First-principles data

P-4m2 CdZnTe2(001) [zincblende (100)] on I4/mmm Sr3Ti2O7(001) | r²SCAN+rVV10 with HSE06 band edges | valence band offset ΔEv (positive if lower in Sr3Ti2O7): 2.12 eV | conduction band offset ΔEc (positive if lower in Sr3Ti2O7): 0.20 eV
orthorhombic KAuO2 (011)/cubic TbNiSb (110) stack | r²SCAN+rVV10 with HSE06 band edges (remark: 4f levels left out) | valence band offset ΔEv (positive if lower in TbNiSb): -1.86 eV | conduction band offset ΔEc (positive if lower in TbNiSb): 0.59 eV
monoclinic Nb2O5 (100)/orthorhombic InGaN2 (010) [wurtzite (10-10)] stack | r²SCAN+rVV10 with HSE06 band edges | valence band offset ΔEv (positive if lower in InGaN2): -1.80 eV | conduction band offset ΔEc (positive if lower in InGaN2): 0.72 eV
orthorhombic Bi2O2S (021)/trigonal La2O3 (01-11) stack | r²SCAN+rVV10 with HSE06 band edges | valence band offset ΔEv (positive if lower in La2O3): 1.37 eV
tetragonal InGaP2 (112) [zincblende (110)]/tetragonal Ga2AsP (100) [zincblende (110)] stack, coincidence cell 3 | r²SCAN+rVV10 (remark: not checked against measurements) | valence band offset ΔEv (positive if lower in Ga2AsP): -0.14 eV | conduction band offset ΔEc (positive if lower in Ga2AsP): -0.15 eV
hexagonal BN (0001)/cubic GaP (110) stack | r²SCAN+rVV10 with HSE06 band edges | valence band offset ΔEv (positive if lower in GaP): -1.30 eV | conduction band offset ΔEc (positive if lower in GaP): 2.01 eV
tetragonal BaTiO3 (100)/tetragonal AlInAs2 (100) [zincblende (110)] stack | r²SCAN+rVV10 with HSE06 band edges | valence band offset ΔEv (positive if lower in AlInAs2): -2.90 eV | conduction band offset ΔEc (positive if lower in AlInAs2): -1.01 eV
cubic InP (110)/orthorhombic perovskite BaTiO3 (010) stack | r²SCAN+rVV10 with HSE06 band edges | valence band offset ΔEv (positive if lower in BaTiO3): 3.05 eV | conduction band offset ΔEc (positive if lower in BaTiO3): 0.92 eV
trigonal Er2O2Se (01-11)/tetragonal BiOF (001) stack | r²SCAN+rVV10 with HSE06 band edges (remark: 4f levels left out) | valence band offset ΔEv (positive if lower in BiOF): 2.91 eV
orthorhombic MoO3 (100)/cubic GeTe (100) stack | r²SCAN+rVV10 with HSE06 band edges | valence band offset ΔEv (positive if lower in GeTe): -2.93 eV | conduction band offset ΔEc (positive if lower in GeTe): -0.01 eV
cubic Si (111)/rhombohedral La2GeI2 (0001) stack | r²SCAN+rVV10 with HSE06 band edges | valence band offset ΔEv (positive if lower in La2GeI2): -0.11 eV | conduction band offset ΔEc (positive if lower in La2GeI2): 0.37 eV
F-43m GaP(110) on F-43m BeTe(110) | HSE06 | valence band offset ΔEv (positive if lower in BeTe): -0.41 eV
tetragonal ZnSiAs2 (110)/tetragonal AgAlS2 (110) stack, coincidence cell 2 | HSE06 (remark: this method missed its lab check) | valence band offset ΔEv (positive if lower in AgAlS2): 1.12 eV | conduction band offset ΔEc (positive if lower in AgAlS2): -0.37 eV
cubic GaP (110)/yellow TlI (001) stack | r²SCAN+rVV10 with HSE06 band edges | valence band offset ΔEv (positive if lower in TlI): 0.69 eV
Pbam Ca2SnO4(010) on R-3m MgAl2Se4(0001) | r²SCAN+rVV10 with HSE06 band edges | valence band offset ΔEv (positive if lower in MgAl2Se4): -0.76 eV | conduction band offset ΔEc (positive if lower in MgAl2Se4): 1.75 eV
P-4m2 CdZnTe2(112) [zincblende (110)] on I-42d AgGaTe2(110), fit 2 | r²SCAN+rVV10 (remark: not checked against measurements) | valence band offset ΔEv (positive if lower in AgGaTe2): -0.24 eV | conduction band offset ΔEc (positive if lower in AgGaTe2): 0.27 eV
SiC (110) (F-43m)/tetragonal CuBSe2 (101) stack | r²SCAN+rVV10 with HSE06 band edges | valence band offset ΔEv (positive if lower in CuBSe2): -1.30 eV | conduction band offset ΔEc (positive if lower in CuBSe2): -1.42 eV
Pnma YF3(010) on F-43m BeSe(110) | r²SCAN+rVV10 with HSE06 band edges | valence band offset ΔEv (positive if lower in BeSe): -5.82 eV | conduction band offset ΔEc (positive if lower in BeSe): 1.16 eV
orthorhombic Sc2Te3 (001)/cubic Cs2PtCl6 (110) stack | r²SCAN+rVV10 with HSE06 band edges | valence band offset ΔEv (positive if lower in Cs2PtCl6): 2.94 eV | conduction band offset ΔEc (positive if lower in Cs2PtCl6): 0.12 eV
rhombohedral Ga2O3 (10-11)/orthorhombic SrCaSi (100) stack | r²SCAN+rVV10 with HSE06 band edges | valence band offset ΔEv (positive if lower in SrCaSi): -3.83 eV | conduction band offset ΔEc (positive if lower in SrCaSi): -0.04 eV
tetragonal CuInS2 (110)/trigonal Si3N4 (10-10) stack | r²SCAN+rVV10 with HSE06 band edges | valence band offset ΔEv (positive if lower in Si3N4): 1.68 eV | conduction band offset ΔEc (positive if lower in Si3N4): -3.27 eV
orthorhombic AgCu2PS4 (010)/monoclinic HfO2 (111) stack | r²SCAN+rVV10 with HSE06 band edges | valence band offset ΔEv (positive if lower in HfO2): 2.36 eV | conduction band offset ΔEc (positive if lower in HfO2): -0.82 eV
orthorhombic Sc2Se3 (001)/tetragonal Ga2AsP (100) [zincblende (110)] stack | r²SCAN+rVV10 with HSE06 band edges | valence band offset ΔEv (positive if lower in Ga2AsP): -0.53 eV | conduction band offset ΔEc (positive if lower in Ga2AsP): -1.05 eV
tetragonal CuInS2 (101)/tetragonal CuAlSe2 (101) stack, coincidence cell 3 | HSE06 (remark: this method missed its lab check) | valence band offset ΔEv (positive if lower in CuAlSe2): 0.38 eV | conduction band offset ΔEc (positive if lower in CuAlSe2): -0.73 eV